Computed values

Q: What does HSE06 on r²SCAN geometries give for an O atom (bonded to 3 Ga at 1.80 to 1.98 Å) in non-crystalline In-Ga oxide of metal composition In:Ga = 1:2 (pristine structure from quench run 4) (remark: such values missed their lab check; a learned potential made the glass)?
A: The oxygen-17 quadrupolar coupling C_Q is 4.85 MHz.

Task: estimate the r²SCAN with half a core hole result for an O atom (neighbours Zn at 1.98 Å (which has 5 O), Zn at 2.02 Å (4 O), In at 2.11 Å (6 O), In at 2.40 Å (6 O)) in non-crystalline In-Zn oxide of metal composition In:Zn = 5:1 (quenched structure 7, no defects, broadening of 1 eV, energy axis shifted so the ZnO peak matches experiment) (remark: such values missed their lab check; a learned potential made the glass).
Answer: rising-edge energy at 0.25 Mb in the O K-edge absorption spectrum 531.43 eV, O K-edge XAS centroid (528–548 eV) 538.49 eV, O K-edge XANES peak energy (peak 1 of 4) 534.5 eV, O K-edge XAS peak position (peak 2 of 4) 536.2 eV, O K-edge XAS peak energy E$_{peak}$ (3rd of 4) 539.5 eV and energy of the 4th of 4 peaks in the oxygen K-edge X-ray absorption spectrum 544.0 eV

Q: What does r²SCAN give for O interstitial in an amorphous In-Ga mixed oxide (In:Ga = 2:1 by moles of metal) (site whose relaxed q = 0 state is a peroxy group, bonds in Å: first O to Ga 2.07, In 2.31 and In 2.55, second O to In 2.14 and 2.19) (remark: a learned potential made the glass; not checked against measurements, and a related check on crystals missed; a single hole may be bound too weakly; one site in one model)?
A: The effective electron–electron correlation energy U is -0.34 eV.

Task: estimate the RPBE at r²SCAN's lattice result for an yttrium atom occupying an aluminum lattice site neighboring a native oxygen interstitial (Y$_{\mathrm{Al}}$–O$_{\mathrm{i}}$) in corundum (alumina) (C1-symmetric defect with net charge +1).
Answer: bond length r(O–O) in the defect center 1.376 Å

Q: What does r²SCAN+rVV10//rev-vdW-DF2 give for the reaction SiH4* → SiH3* + H* on Mo(110) precovered with 2.3 (Cp) per nm² (1.75 nm² cell) (remark: the same calculation in rev-vdW-DF2 missed its lab check on clean surfaces' barriers)?
A: The reverse activation energy relative to the separately adsorbed products is 0.51 eV and the saddle-point energy with respect to the gaseous reactant is -2.83 eV.

Task: estimate the LC-ωPBE-D3(BJ)/SMD//B3LYP-D4 result for the aqueous cleavage of the Si-Si bond of SiF2-Si on an edge of a ten-atom cage cut from silicon and capped with H, as on a (100) face (a cluster model of silicon) by NH2O⁻ (3 further explicit waters, etchant at 1 mol/L, associative path) (remark: this method missed its lab check; in ωB97M-V/SMD it lies below a neighboring minimum, so is no barrier from that side).
Answer: Gibbs free energy change at 25 °C from the isolated reactants to the third transition state (transfer of hydrogen) -24.3 kJ/mol

Q: What does RPBE on r²SCAN+rVV10 geometries give for single Cs atom on free-standing monolayer 1H-WS$_2$ with a V_WS6 vacancy complex (one W and its six S neighbours missing) (remark: the same calculation in r2SCAN+rVV10 missed its lab check; the empty opening is metastable)?
A: The E$_{bind}$ at the most favourable binding site, free-atom reference, positive when bound is 3.04 eV, the transition-state energy for penetration relative to the free atom is -0.97 eV, the energy at the most stable site relative to an adatom on the pristine sheet is -2.15 eV and the relative energy of the pass-through transition state (zero: adatom on pristine sheet) is -0.08 eV.

Task: estimate the r²SCAN+rVV10 result for a loss peak (mostly the Si-O stretch of O bonded to Hf and Si) in the infrared difference spectrum (after less before, reacting groups only, field normal to the surface, 20 cm-1 line width) of the step O-Hf(C5H5)(NMe2)(OH)* + H2O → O-Hf(C5H5)(OH)2* + HNMe2 (earlier: HfCp(NMe2)3 binds at O-H and loses NMe2 as HNMe2, then H2O replaces the grafted group's NMe2 with OH, releasing HNMe2) on Q³ α-cristobalite SiO$_2$(101) surface (4.9 SiOH nm⁻²) (lateral cell size 1.6 nm²) (remark: such values missed their lab check in r2SCAN+rVV10; the product may have lower forms).
Answer: harmonic frequency 1029 cm^-1

Q: What does r²SCAN+rVV10 with HSE06 band edges give for a scandium atom occupying an aluminum lattice site (Sc$_{\mathrm{Al}}$) in In$_3$AlAs$_4$ (space group P$\bar{4}$3m, cubic) (ordered alloy)?
A: The single stable charge state of the dopant is 0.00 e.

Q: What does RPBE//rev-vdW-DF2 give for the reaction AlCl3F* → AlCl3* + F* on Al-terminated D023-ZrAl3(110)?
A: The energy barrier for the surface reaction from the adsorbed initial state is 0.09 eV.

Task: estimate the r²SCAN+rVV10 result for Nb_3 on hydroxylated monoclinic HfO$_2$($\bar{1}$11) (2.3 terminal, 2.3 bridging OH per nm²) (most stable of the structures adsorbed flat) (remark: may include a change of the surface itself).
Answer: r$_{min}$(Nb-Nb) within the cluster 2.32 Å, shortest bond length to surface O 2.11 Å, net Bader charge of the cluster 0.97 e, Hirshfeld-partitioned net spin moment on the supported cluster 0.9 μ_B and cluster–support adhesion energy, E$_{adh}$ (gas-phase cluster fixed in the adsorbed geometry as reference, positive for binding) 5.36 eV

Task: estimate the r²SCAN+rVV10 result for the reaction AsH3(g) + Cl* → AsH2* + HCl(g) (exchange with a surface group; the molecule's H atom bonds to the surface group's Cl atom, and the rest of the molecule stays on the surface) at a surface Ga atom on otherwise clean α phase of the c(4×4) reconstruction of GaAs(001) (neighbouring As with an attached H, centre dimer of its block, surface cell of 1.28 nm²) (remark: not checked against measurements).
Answer: E$_{ads}$ of the unreacted molecule (negative = bound) -0.68 eV, reaction energy ΔE, separated reactants → separated products 0.46 eV and reaction energy from separated reactants to adsorbed products, before desorption 0.65 eV

Q: What does PBEsol on r²SCAN geometries give for a primary S recoil in MoS$_2$ (molybdenum disulfide) (2H phase, CN = 3 (Mo), 150-atom supercell, T = 0 K, r2SCAN+rVV10 lattice parameters, v₀ ∥ [-0.11 -0.89 1 -0.55], 104° from a bond axis, miss distance 1.1 Å to the S atom 4.7 Å ahead, single MD trajectory, 14.3 eV PKA) (remark: not checked against measurements)?
A: The stored defect energy after relaxation is 6.13 eV.

Q: What does RPBE//r²SCAN+rVV10 give for the removal of one surface atom as H2O(g) on (10$\bar{1}$0) surface of wurtzite ZnO with 3.0 HCl per nm² adsorbed on the bare surface (lateral cell area of 1.34 nm²) (remark: not checked against measurements; an upper bound)?
A: The E$_{removal}$ (easiest site found, any ligands from the surface) is 2.22 eV.

Q: What does HSE06 ΔSCF on r²SCAN geometries give for an In atom (with a share of the trapped electrons; neighbours O at 2.16, 2.16, 2.29 and 2.34 Å; nearest metal In at 3.08 Å; 2.77 Å from the defect) at interstitial H (charge -1; as a hydroxyl; nearest metals Zn at 2.3 Å, In at 2.5 Å, In at 2.7 Å, In at 2.8 Å and In at 2.9 Å) in non-crystalline In-Zn oxide of metal composition In:Zn = 2:1 (remark: not checked against measurements; a learned potential made the glass; it may ionize in a larger cell; metals trap two of the electrons, and in HSE06 such forms are almost never as stable as charge +1; without the cell's charged background, about 0.2 eV higher per unit of positive charge)?
A: The In 3d binding energy relative to the average for indium in the defect-free film is -0.22 eV.

Q: What does r²SCAN+rVV10//rev-vdW-DF2 give for SiH$_3$CH$_3$(ads) → SiH$_2$CH$_3$(ads) + H(ads) on Mo$_3$Si(110) (Si termination, C precoverage 11.1 nm⁻²) (simulation cell of 1.35 nm² in the surface plane) (remark: not checked against measurements; the surface itself rearranges; the layer rearranges into a lower form than its reference; an adsorbed state may be short-lived; it may split as it lands; the layer has a lower arrangement that the search missed; may include a further rebuilding of the surface)?
A: The reaction energy with each species adsorbed separately is -0.83 eV.